DFT results

(10-11)-oriented CoAs2O6 surface (P-31m, no. 162), d_slab = 9.1 Å by r2SCAN meta-GGA (remark: not the ground state) -> magnetic moment per atom 0.33 μ_B/atom
(001)-oriented Mo5WTa6 surface (Immm, no. 71), d_slab = 13.5 Å by r2SCAN meta-GGA -> surface formation energy 2.89 J/m²
Mo2Zn3O9 (P2_1/m, no. 11), iron-for-molybdenum substitution (Fe(Mo)) (site 2 of 2), 1/4 substitution by B1WC -> calculated largest E_g near the Fermi energy 2.707 eV, calculated energy gap between occupied and unoccupied states 2.707 eV, M_tot per cell 2 μB, highest spin moment of any atom 1.344 μB
(100)-oriented Ru2HoSi2 surface (I4/mmm, no. 139), d_slab = 4.1 Å by DFT (PBEsol) -> surface formation energy 2.34 J/m²
Sc3PtGa5 (P-62m) by PET-OMat-S (machine-learned potential) -> E_form -0.77 eV atom⁻¹
Cd3PbSe3S (Cm, no. 8) by r2SCAN meta-GGA -> m_e* 0.39 m₀
TiSiO4, (010) film, about 9 Å thick (on the ordered crystal's own axes), with S for the outermost O by HSE06 hybrid DFT -> electron affinity 5.56 eV
NiCu3Ca2As4 (P-4m2, no. 115), gold-for-copper substitution (Au(Cu)) (4-fold site), 1/12 substitution by DFT (PBEsol) -> substitutional energy 0.42 eV
GaNi2Ca (C2/m, no. 12), titanium-for-calcium substitution (Ti(Ca)) (20-fold site), 1/9 substitution by r2SCAN+rVV10 -> density of states within about 0.4 eV of the Fermi energy 0.544 states/eV per atom, spin polarisation of the electronic states near the Fermi level 5.32 %, M_tot per cell 1.487 μB, highest spin moment of any atom 1.270 μB
(11-20)-oriented potassium bisulfide surface (R3m, no. 160), d_slab = 4.9 Å by HISS -> calculated electronic band gap 4.60 eV
(110)-oriented Zn5CuAg4 surface (P4/mmm, no. 123), d_slab = 4.2 Å by r2SCAN+SOC -> electron work function 4.41 eV
(11-20)-oriented SnPd3Mg2 surface (P-3m1, no. 164), d_slab = 11.3 Å by AM05 -> electron work function 3.99 eV